| crystal | space group | theory | result |
|---|---|---|---|
| HfZr3Al8 | P3m1 | r2SCAN | PDOS(E_F) of hafnium 5d orbitals per eV per atom of Hf 0.65; PDOS(E_F) of zirconium 4d orbitals per eV per atom of Zr 0.74; PDOS(E_F) of aluminum 3p orbitals per eV per atom of Al 0.048 |
| AgMg₂InSe₄ | Cm | r2SCAN+rVV10 shifted to the HSE06 gap | refractive index n along [010] at λ = 589 nm 2.35; refractive index nearly perpendicular to (100) at a wavelength of 589 nm 2.47; RI at 589 nm (8° from the c axis) 2.64 |
| In₃Sn₂ | R-3m | r2SCAN | V_zz(Sn) -0.70 ×10²¹ V/m²; EFG asymmetry parameter η at the Sn site 0.00 |
| BGGS | C2/c | r2SCAN+rVV10 | ⟨q_Bader⟩(Ba) 1.56 e; ⟨q_Bader⟩(Ga) 1.34 e; ⟨q_Bader⟩(Ge) 1.41 e; ⟨q_Bader⟩(S) -0.94 e |
| KPbAlCl6 | P312 | r2SCAN+rVV10 shifted to the HSE06 gap | refractive index extrapolated to infinite wavelength 1.77; ion-clamped dielectric constant 3.14; refractive index at 589 nm 1.81; long-wavelength birefringence 0.072; birefringence at 589 nm 0.080; Abbe coefficient 30 |
| C₁₂H₁₂Br₂Cl₂CuN₂ | P-1 | r2SCAN+rVV10 | volume magnetization μ_0M 0.032 T |
| Ti2VAl | Fm-3m | r2SCAN | reflectance (λ = 450 nm) 54 %; reflectance (λ = 550 nm) 51 %; reflectance (λ = 633 nm) 48 %; reflectance (λ = 650 nm) 49 % |
| Rh₂AuAl₃ | P4/mmm | r2SCAN | average QTAIM atomic volume of Rh 22.3 Å^3; average QTAIM atomic volume of Au 23.4 Å^3; average QTAIM atomic volume of Al 5.7 Å^3 |
| Zr3O | R-3c | r2SCAN | absorptive part ε_2 of the interband dielectric function averaged from 800 to 2500 nm 35 |
| Ba₂SrTi₂O₇ | I4/mmm | r2SCAN shifted to the HSE06 gap | lowest photon energy with direct absorption coefficient α_dir ≥ 1 μm⁻¹ 3.66 eV; theoretical energy difference ΔE (absorption onset minus band gap) 0.21 eV; lowest photon energy with direct absorption coefficient α_dir ≥ 10 μm⁻¹ 4.26 eV; direct absorption coefficient at 589 nm 0.00 per μm; limiting efficiency of a 0.5-micrometre-thick solar cell based on the direct absorption spectrum 0.5 % |
| TiSnAs | P4/nmm | r2SCAN | E_form -0.56 eV per atom |
| ordered Cs₁.₅K₀.₅CdCl₄ | P-3m1 | r2SCAN+rVV10 | valence-band separation E_v1 − E_v2 0.00 eV |
| Ba₃Ag₄As₄ | Immm | r2SCAN+rVV10 | B_0 61 GPa |
| Ag₃GaAl₂ | Pmmn | r2SCAN | closest Ag–Al contact distance 2.73 Å; closest Ag–Ga contact distance 2.78 Å |
| MgBi₃ | Imm2 | r2SCAN+rVV10 | density of states at the Fermi level with spin-orbit coupling 0.55 per eV per atom |
| FrK₂Br₃ | P-3m1 | r2SCAN+rVV10 | V_zz(Fr) -18.0 ×10²¹ V/m²; EFG asymmetry parameter η at the Fr site 0.00; V_zz(K) 0.41 ×10²¹ V/m²; EFG asymmetry parameter η at the K site 0.00; absolute value of eQV_zz/h at the potassium nucleus 0.600 MHz; highest-frequency K NQR line 0.300 MHz |